{"compound": "trigonal SrSb2O6(10-12) on a monoclinic AlGa3N4(010) [wurtzite (11-20)] substrate", "method": "r2SCAN+rVV10", "work of separation per unit area [J/m²]": 1.82, "shortest nearest-neighbor distance across the interface [Å]": 1.84, "interface dipole Δ [eV]": -0.62}
{"compound": "cubic CdTe(110) on an orthorhombic YF3(111) substrate", "method": "r2SCAN+rVV10", "work of separation per unit area [J/m²]": 0.49, "shortest nearest-neighbor distance across the interface [Å]": 2.40, "interface dipole Δ [eV]": -0.05}
{"compound": "tetragonal Y2BiO2(001) on a monoclinic La2Si2O7(011) substrate", "method": "r2SCAN+rVV10", "remark": "this method failed a lab check: work of separation", "work of separation per unit area [J/m²]": 0.33}
{"compound": "P63mc InN(10-10) on Fm-3m SrO(100)", "method": "r2SCAN+rVV10", "work of separation per unit area [J/m²]": 1.23, "shortest nearest-neighbor distance across the interface [Å]": 2.24, "interface dipole Δ [eV]": 2.14}
{"compound": "cubic VIr3(110) on a tetragonal CuInS2(110) substrate", "method": "r2SCAN+rVV10", "remark": "this method failed a lab check: work of separation", "work of separation per unit area [J/m²]": 2.94}
{"compound": "Li-ended γ-LiAlO2-structured LiAlO2(101) covered by NiAl(110)", "method": "r2SCAN+rVV10", "remark": "this method failed a lab check: a work of adhesion's change between two substrates", "interface separation energy [J/m²]": 0.77, "work of adhesion (lesser of the work of separation and twice the metal surface energy) [J/m²]": 0.77, "equilibrium wetting angle θeq [deg]": 128}
{"compound": "Ag(111) on Ta2C(0001) (anti-CdI2 structure)", "method": "r2SCAN+rVV10", "interface separation energy [J/m²]": 3.24, "work of adhesion (lesser of the work of separation and twice the metal surface energy) [J/m²]": 2.48, "equilibrium wetting angle θeq [deg]": 0, "interfacial separation [Å]": 2.41}
{"compound": "cubic La(100) on a cubic ScSe(100) substrate", "method": "r2SCAN+rVV10", "work of separation per unit area [J/m²]": 1.35, "shortest nearest-neighbor distance across the interface [Å]": 2.97, "contact potential difference (CPD) [eV]": -0.30}
{"compound": "P-3m1 Ag2F(01-11) on P63/mmc Ti3SiC2(0001)", "method": "r2SCAN+rVV10", "work of separation per unit area [J/m²]": 4.03, "shortest nearest-neighbor distance across the interface [Å]": 2.09, "contact potential difference (CPD) [eV]": -0.14}
{"compound": "hexagonal K3P(10-10) on a monoclinic As2Te3(100) substrate", "method": "r2SCAN+rVV10", "work of separation per unit area [J/m²]": 0.48, "shortest nearest-neighbor distance across the interface [Å]": 3.29, "interface dipole Δ [eV]": -2.17}
{"compound": "cubic ScAl3(111) on a cubic Li2O(111) substrate", "method": "r2SCAN+rVV10", "remark": "this method failed a lab check: work of separation", "work of separation per unit area [J/m²]": 0.75}
{"compound": "Pm-3m NbIr3(110) on Fm-3m Mg2Ge(110)", "method": "r2SCAN+rVV10", "remark": "this method failed a lab check: work of separation", "work of separation per unit area [J/m²]": 3.62}